First-principles data

amorphous phase of In-Ga-Zn-O with 4:2:3 cation stoichiometry, In atom (bonded to 4 O; 3.39 Å from the defect) at an O vacancy holding one H (charge +1; as H on metal; the missing O was bonded to 2 In and 2 Zn; nearest metals In at 2.0 Å, Zn at 2.2 Å, In at 2.3 Å, Zn at 2.6 Å and In at 3.4 Å)
functional: r2SCAN
remark: such values missed their lab check, which had only other elements; a learned potential made the glass
indium-115 quadrupolar coupling C_Q: -338 MHz
electric-field-gradient (EFG) asymmetry η: 0.59

diamond cubic Si in Fd-3m, Sb on Si's site next to Zn on Si's site, charge 0, spin 1/2, about Cs symmetry, nucleus: Si with 4 Si at 2.35 to 2.36 Å, 3.79 Å from the atom with the most spin, mean of 2 alike, the higher in isotropic coupling's size of 2 such
functional: HSE06
remark: probably depends on the cell's size
integrated spin magnetization in the atom's Voronoi volume: 0.018 electrons
integrated s spin density inside the atomic PAW sphere: 0.001 electrons
p-orbital spin population in the atom's PAW sphere: 0.009 electrons
d-orbital spin population in the atom's PAW sphere: 0.001 electrons

gas-phase dissociative ionization e⁻ + Rh(MeCp)(CO)2 → Rh(CO)2⁺ + MeCp + 2 e⁻
functional: B2GP-PLYP-D3(BJ)//ωB97X-D3(BJ)
remark: not checked against measurements; a ground state's spin is unsure
thermochemical onset at 0 K: 12.07 eV

bare (0001)-oriented ruthenium surface, Cl atom (in Cl3W; bonded to W, and to Ru of the surface; one of 2 alike) of reacted WCl5 (split into Cl3W (on Ru) and 2 × Cl (on Ru)), θ = 0.99 nm⁻²
functional: PBEsol ΔSCF on r²SCAN+rVV10 geometries
remark: not checked against measurements; other products may be lower
ΔBE(Cl 2p3/2) vs. Cl bonded to H in HCl(g) (adsorbate-free surface work function Φ added): -3.50 eV

isolated neutral In–In atom pair, ΔE = E<sub>pair</sub> − ΣE_atom, lowest electronic state identified
functional: scalar-relativistic Hartree-Fock
remark: not checked against measurements
interaction energy at a separation of 1.4 Å: 51.20 eV
interaction energy at a separation of 1.5 Å: 33.83 eV
interaction energy at a separation of 1.6 Å: 22.57 eV
interaction energy at a separation of 1.8 Å: 10.18 eV
interaction energy at a separation of 2 Å: 4.474 eV
interaction energy at a separation of 2.2 Å: 1.772 eV

C<sub>2</sub>H<sub>5</sub>/CoSi(100) with mixed Co/Si termination
functional: rev-vdW-DF2
net atoms-in-molecules (AIM) charge of the adsorbate: -0.61 e
ΔΦ upon adsorption (1 adsorbate per 1.17 nm²): -0.30 eV
wavenumber of the stiffest harmonic adsorbate mode: 2999 cm-1

SrCd<sub>2</sub> in Imma, r²SCAN geometry, a < b < c setting
functional: PBEsol
average Fermi velocity: 5.56 ×10⁵ m/s

fluorinated monoclinic ZrO2(-111), with 18.0 F per nm², etch step *ZrF5 + HF(g) → *ZrF5-F + H (on 1 O) (HF splitting its H-F bond), simulation cell of 1.33 nm²
functional: rev-vdW-DF2//r²SCAN+rVV10
remark: not checked against measurements; a surface atom is also pulled from its site; the surface is metastable, as it has a lower form
energy of reaction (infinitely separated reactants to product): 0.51 eV

a-Si<sub>3</sub>N<sub>4</sub> with 4.3 NH<sub>2</sub>/nm² and 4.3 NH/nm², reaction N-H* + SiH2(NEt2)2 → N-SiH2(NEt2)* + HNEt2 (SiH2(NEt2)2 = bis(diethylamino)silane), A = 2.33 nm² per cell
functional: r²SCAN+rVV10
remark: this method missed its lab check on barriers; its edge-sharing tetrahedra may be unusually reactive; one patch of a glass that a learned potential made; the slab has a lower form
activation barrier relative to the adsorbed state: 1.36 eV
saddle-point energy relative to the isolated reactants: 0.45 eV

symmetric tilt grain boundary (112)[1-10] of C11b-type WSi<sub>2</sub>
functional: r²SCAN + Landauer transport
remark: this method missed its lab check on pure metals' clean boundaries; sensitive to the cell, as the crystal has few channels; may not be converged
specific resistance: 10.6 fΩ m²
mean probability of electron backscattering at the interface: 61.1 %
Landauer–Büttiker conductance per unit area: 0.05754 ×10¹⁵ S/m²

purple plague (AuAl<sub>2</sub>)
functional: r2SCAN
remark: not checked against measurements
electron-phonon coupling constant λ: 0.352
λ<sub>tr</sub>: 0.328
ω<sub>log</sub>: 19.2 meV

TaSi<sub>2</sub> in P6<sub>2</sub>22, gold diffusion via vacancies, substitutional on the Si site, paired with a Si vacancy, chemical potentials limited by the elemental phases or spontaneous vacancy formation, competing compounds neglected
functional: PBEsol on r²SCAN geometries
remark: the same calculation in r2SCAN missed its lab check; diffusion in real samples may be far faster
Q with thermal equilibrium vacancies (Ta-rich limit): 2.30 eV
Q with thermal equilibrium vacancies (Si-rich limit): 3.17 eV